DFT results

| Formula | Symmetry | Method | Formation energy per atom [eV atom⁻¹] |
|---|---|---|---|
| RuZn8Si7Sb16 | I-4 | HSEsol | 0.02 |